Computed values

Task: estimate the r2SCAN meta-GGA result for NiPtBi3 (P2_1/m, no. 11) (pressure: 4 GPa).
Answer: DOS within ~0.2 eV of E_F 0.453 states/eV per atom

Task: estimate the DFT (PBEsol) result for In7AlAs2Sb6 (Pm, no. 6).
Answer: calculated bandgap energy 0.00 eV

Task: estimate the SCAN0 result for CB4Cl6O (R3m, no. 160).
Answer: calculated smallest direct gap 6.510 eV

Q: What does HSE06+D3(BJ) give for C6At6 (P2_1/c, no. 14)?
A: The mean atomic volume is 25.2 Å³ per atom.

Task: estimate the BLYP result for TaAg (P4/nmm, no. 129).
Answer: E_form 0.27 eV atom⁻¹

Q: What does DFT (PBEsol) give for Cr2Ir2CoNi (Pm)?
A: The reflectance R at λ = 589 nm is 70.22 %, the RI at 589 nm is 4.250, the k (589 nm) is 5.434, the RI at 193 nm is 0.995 and the k (193 nm) is 2.352.

Q: What does WC give for Co4AgIr (P4/mmm)?
A: The DOS within ~0.2 eV of E_F is 1.305 states/eV per atom, the spin polarization near the Fermi level is -35.99 % and the maximum local spin moment is 1.743 μ_B.

Task: estimate the DFT (PBEsol) result for CrRu3 (Pm-3m, no. 221) (cell parameters taken from CrCo3).
Answer: net magnetization 0.00 μB/atom

Task: estimate the DSH result for Ag3InP2O8 (C2/m, no. 12) ((001) plane strained biaxially by +3%, remaining dimensions unchanged).
Answer: calculated bandgap energy 4.26 eV

Q: What does SOGGA11-X give for KNaLiAg3P2 (R3m, no. 160) (cell parameters taken from KNaLiAu3P2)?
A: The strong-absorption edge at α = 10 × 10⁴ cm⁻¹ is 3.062 eV, the RI at 589 nm is 2.860, the RI at 193 nm is 1.520 and the k (193 nm) is 2.083.

Task: estimate the rigid-ion Morse (force field) result for SnGe3O8 (C2/m, no. 12) (-1% strain applied along the [100] axis).
Answer: mean atomic volume 10.0 Å³ per atom

Task: estimate the HSE06 hybrid DFT result for Sc4GeAsTe2 (P2/m, no. 10).
Answer: calculated bandgap energy 0.00 eV

Task: estimate the HSE06 hybrid DFT result for ScPtCuIn (F-43m, no. 216).
Answer: DOS within ~0.2 eV of E_F 0.410 states/eV per atom and average v_F 7.214 10⁵ m/s

Task: estimate the PET-OMat-S (machine-learned potential) result for MoAlGe (I4mm, no. 107).
Answer: polycrystalline shear modulus in the Voigt-Reuss-Hill approximation 62.82 GPa, polycrystalline Young's modulus (Hill) 165.5 GPa, C11 193.0 GPa, C12 178.4 GPa, C13 90.64 GPa and C33 253.2 GPa

Q: What does DFT-LDA give for CrAs2S4 (P-1)?
A: The maximum local spin moment is 3.151 μ_B.

Q: What does SevenNet-l3i5 (machine-learned potential) give for Sr2NbIrO6 (Fm-3m, no. 225)?
A: The softest optical mode frequency at q = 0 (negative if unstable) is -130.8 cm^-1.

Task: estimate the DFT (PBE) result for YMn2Ni3 (P6/mmm, no. 191).
Answer: mean atomic volume 14.9 Å³ per atom

Task: estimate the WC result for Ba2IrO4 (I4/mmm, no. 139).
Answer: DOS within ~0.2 eV of E_F 0.544 states/eV per atom

Task: estimate the r2SCAN meta-GGA result for Ca2LaAg2In7 (R-3m, no. 166).
Answer: E_form -0.41 eV atom⁻¹

Task: estimate the HSE06 hybrid DFT result for ZrVSi (P-62m, no. 189).
Answer: calculated bandgap energy 0.00 eV

Task: estimate the DFT (PBEsol) result for LaRuC2 (Amm2, no. 38).
Answer: DOS within ~0.2 eV of E_F 0.449 states/eV per atom, average v_F 3.641 10⁵ m/s and energy per atom referenced to the Cmcm structure 48.94 meV/atom

Q: What does DFT (PBEsol) give for Pb3P2Se6 (P-3, no. 147) (+1% strain applied along the [1-100] axis)?
A: The mean atomic volume is 27.9 Å³ per atom.

Q: What does r2SCAN meta-GGA give for CdSiO3 (P21/c) (+2% uniaxial strain along [010], other dimensions held) (remark: doubtful)?
A: The hole effective mass (harmonic mean over directions) is 3.106 m0.

Task: estimate the DD-r2SCANH result for AsGaCl6 (R-3, no. 148).
Answer: calculated bandgap energy 3.31 eV

Q: What does DFT (PBEsol) give for Zn3SeTe2 (C222, no. 21) ((001)-plane biaxial strain: +1.5%) (remark: doubtful: the gap is so narrow that the bands may be crossed or inverted)?
A: The calculated bandgap energy is 0.14 eV.

Q: What does G0W0+BSE give for Na2MgCdF6 (R3, no. 146)?
A: The binding energy of the lowest zero-momentum exciton is 1.612 eV, the lowest bright exciton energy is 6.390 eV and the BSE refractive index at 589 nm is 1.415.

Q: What does DFT (PBEsol) give for MgHf3Pt2 (P4/mmm, no. 123)?
A: The calculated bandgap energy is 0.00 eV.

Q: What does DFT (PBEsol) give for Co3Sn4 (C2/m) (spins ferromagnetic)?
A: The calculated bandgap energy is 0.00 eV.

Task: estimate the HSE06 hybrid DFT result for Cs2SCl2Br4 (I4/mmm, no. 139).
Answer: mean atomic volume 34.8 Å³ per atom

Q: What does r2SCAN meta-GGA give for TiFe4In (F-43m, no. 216) ((111) plane strained biaxially by +2.4%, remaining dimensions unchanged) (remark: doubtful)?
A: The DOS within ~0.2 eV of E_F is 0.963 states/eV per atom, the spin polarization near the Fermi level is -42.86 %, the maximum local spin moment is 2.641 μ_B, the atomic orbital magnetic moment (most magnetic element) is 0.044 μ_B, the E_strain is 14.86 meV/atom and the mean in-plane stress (negative in compression) is 6.250 GPa.

Q: What does DFT (PBEsol) give for Ge2Se5 (C2/m, no. 12) (remark: doubtful: the gap is so narrow that the bands may be inverted)?
A: The hole effective mass (harmonic mean over directions) is 0.092 m0.

Q: What does DFT (PBEsol) give for double perovskite Ba2CdWO6 (Fm-3m) (at 6 GPa)?
A: The lattice parameter along the a axis is 8.223 Å, the calculated density is 7.968 g/cc, the avg. NN distance r_NN is 2.138 Å, the shortest bond length from W to its first coordination sphere is 1.909 Å, the longest W–neighbour distance in the first coordination sphere is 1.909 Å and the relative volume change is -3.944 %.